[CCSD(T)//PBE0-D3(BJ)] gas-phase reaction VCl3(SH) → VCl3 + SH (remark: not checked against measurements; the program warned about an electronic state): bond dissociation enthalpy at 298 K = 245.1 kJ/mol
[ωB97M-V//PBE0-D3(BJ)] gas-phase reaction RuH2(CO)4 → RuH(CO)4 + H (remark: not checked against measurements): bond dissociation enthalpy at 298 K = 309.6 kJ/mol, free energy change ΔG for the reaction at 298 K, 1 bar = 272 kJ/mol, free energy change ΔG for the reaction at 500 K, 1 bar = 247 kJ/mol, free energy change ΔG for the reaction at 700 K, 1 bar = 220 kJ/mol